## Cd2PbGeO6 [R3]
PBEsol results
ΔHf: -1.21 eV atom⁻¹

## Rh3MnO6 [Cmmm]
r2SCAN results
magnetic moment: 0.45 μB per atom

## ScNbH2 [Pmmm], +0.8% uniaxial strain along [100]
MACE-MPA-0 (machine-learned potential) results
average volume per atom: 11.6 Å³ per atom

## β-Fe2PO5, -1% axial strain in the [110] direction
r2SCAN results
magnetic moment: 0.00 μB per atom

## Ga3Al2P5 [R3m]
PBE results
average volume per atom: 20.9 Å³ per atom

## Nb2Se3Te, 2D sheet
PW91 results
DOS within ~0.2 eV of EF: 0.885 states/eV per atom

## PtCuAl [P3m1]
PBE results
ΔHf: -0.35 eV atom⁻¹

## SrLaGaO4 [I4mm], ε_biax = +1% in the (110) plane
PBEsol results
average electron effective mass: 0.65 m₀